Simulation summary

[DFT-PBEsol] Zn3HgSe4 (Pm): hole effective mass m_h* harmonically averaged over directions = 0.132 m_e
[B3LYP] rutile (titanium(IV) oxide), +1.5% biaxial strain in the (001) plane: computed band-gap energy = 3.65 eV [experiment: unstrained TiO2 (rutile, P42/mnm): band gap = 3.02 eV (direct)]
[PET-OMat-S+D3(BJ) (machine-learned potential)] rhombohedral diantimony triselenide: G_VRH = 19.88 GPa, Hill Young's modulus E_H = 51.16 GPa, elastic stiffness coefficient c11 = 80.20 GPa, elastic stiffness coefficient c12 = 27.23 GPa, elastic stiffness coefficient c13 = 27.85 GPa, elastic stiffness coefficient c33 = 46.08 GPa
[DFT (LDA)] TiFe5Co6 (P2/m), +2.25% shear strain between [001] and [010]: net magnetization = 1.75 Bohr magnetons per atom